Calculated properties

r2SCAN+rVV10 gives orthorhombic Rh<sub>2</sub>Pd<sub>3</sub>Bi<sub>4</sub> (space group Cmcm, no. 63) a formation energy of -0.2 eV/atom.
r2SCAN+rVV10 predicts that monoclinic Mg<sub>3</sub>SiPN<sub>5</sub> (space group P2<sub>1</sub>, no. 4) has a theoretical least direct gap of 4.59 eV.
r2SCAN+U+rVV10 gives triclinic Cu<sub>2</sub>Cr<sub>3</sub>F<sub>21</sub> (space group P-1, no. 2) (remark: the magnetic order is undecided) a largest atomic moment of 1.18 μB, a magnetisation of 0.03 T and a lead of parallel spins over the best other order of -36 meV per magnetic atom.
r2SCAN gives monoclinic ordered Ge<sub>0.625</sub>Si<sub>0.375</sub>O<sub>2</sub> (space group C2, no. 5) a volume of 14 Å³/atom.
r2SCAN+rVV10 gives orthorhombic ScVMoO<sub>7</sub> (space group Pnma, no. 62) a volume of 16 Å³/atom.
r2SCAN+U gives triclinic Co<sub>2</sub>GaF<sub>7</sub> (space group P-1, no. 2) a formation energy of -2.6 eV/atom.
r2SCAN+rVV10 predicts that Cu3SnO5 (space group P21) has a theoretical least direct gap of 0.08 eV.
HSE06 gives rhombohedral Li<sub>2</sub>HgO<sub>2</sub> (space group R-3m, no. 166) a theoretical least direct gap of 3.79 eV.
r2SCAN predicts that trigonal Al<sub>3</sub>C<sub>2</sub> (space group P-3m1, no. 164) has a net magnetic moment of 0.0 μB/atom.
r2SCAN predicts that tetragonal KNiO<sub>2</sub> (space group I-42d, no. 122) has a volume of 15 Å³/atom.
r2SCAN predicts that trigonal Sr<sub>2</sub>SnWO<sub>6</sub> (space group P-3, no. 147) has a density of 6.19 g/cm³, an energy above competing phases of 88 meV/atom and a cohesive energy of 5.77 eV/atom.
r2SCAN+rVV10 gives CdSnAs2 (space group R-3m) a formation energy of 0.0 eV/atom. As measured, CdSnAs2 (I-42d) has a formation enthalpy of -60.7 kJ/mol.
r2SCAN predicts that trigonal TiFeAl (space group P-3m1, no. 164) (remark: the magnetic order is undecided) has a largest atomic moment of 1.50 μB, a magnetisation of 0.00 T, a size of the spin polarisation at Fermi level of 0.00 % and a lead of parallel spins over the best other order of -2 meV per magnetic atom.
r2SCAN+U+rVV10 predicts that trigonal BiNi<sub>2</sub>TiO<sub>6</sub> (space group P31c, no. 159) has a largest atomic moment of 1.70 μB, a magnetisation of 0.00 T and a lead of parallel spins over the best other order of -25.2 meV per magnetic atom.
r2SCAN+rVV10 gives triclinic Mo<sub>2</sub>Se<sub>5</sub> (space group P1, no. 1) a density of 6.29 g/cm³, an energy above competing phases of 19 meV/atom and a cohesive energy of 4.27 eV/atom.
r2SCAN gives the hexagonal SrPtAl (10-11) surface (space group P-6m2, no. 187) a surface energy of 0.8 J/m2.
r2SCAN gives the B19 WIr (100) surface a work function of 5.0 eV.
r2SCAN predicts that cubic BaB<sub>8</sub> (space group Im-3m, no. 229) has a shear modulus of 128 GPa and a Young's modulus of 299 GPa.
r2SCAN+rVV10 predicts that monoclinic Co<sub>3</sub>Ag<sub>3</sub>Sb<sub>4</sub> (space group C2/m, no. 12) has a largest atomic moment of 0.83 μB, a magnetisation of 0.00 T, a size of the spin polarisation at Fermi level of 0.00 % and a lead of parallel spins over the best other order of -13 meV per magnetic atom.
r2SCAN gives VGaSi2 (space group C2) a net magnetic moment of 0.0 μB/atom.
r2SCAN gives BaSiH6 (space group R-3m) a net magnetic moment of 0.0 μB/atom.
r2SCAN+rVV10 predicts that monoclinic Sn<sub>2</sub>O<sub>4</sub>Se (space group Cm, no. 8) has a volume of 14 Å³/atom.
r2SCAN predicts that IrHfBa2O6 (space group No. 225) has a net magnetic moment of 0.1 μB/atom.
r2SCAN predicts that monoclinic BeCN<sub>2</sub> (space group P2<sub>1</sub>/c, no. 14) has a density of 2.70 g/cm³, an energy above competing phases of -80 meV/atom and a cohesive energy of 5.84 eV/atom.